Computed values

| formula | case | functional | remark | result |
|---|---|---|---|---|
| GeO2 on Ge(110) | Ge atom (bonded to 4 O at 1.72 to 1.75 Å; 5.6 Å into the amorphous GeO2 from the interface) in a stack | PBEsol ΔSCF on HSE06 geometries | atoms' shifts narrowly missed their lab check; one small model of the interface; includes this model's interface dipole | core-level Ge 2p binding-energy shift (relative to the mean line inside the Ge) 2.00 eV; initial-state part of the Ge 2p shift (relative to the mean line inside the Ge) 0.05 eV; final-state (screening) part of the Ge 2p shift (relative to the mean line inside the Ge) 1.95 eV |
| amorphous InGaZnO4 quenched at 3 K/ps | In atom (bonded to 6 O; to 5 O without the defect; 3.51 Å from the defect) at an O vacancy (charge +2; the missing O was bonded to 2 In, 1 Ga and 1 Zn; nearest metals In at 2.0 Å, Zn at 2.1 Å, Ga at 2.3 Å, In at 2.8 Å and In at 2.8 Å) | HSE06 on r2SCAN geometries | such values missed their lab check, which had only other elements; a learned potential made the glass; includes a lasting rearrangement of the glass | quadrupole coupling C_Q of ¹¹⁵In 240 MHz |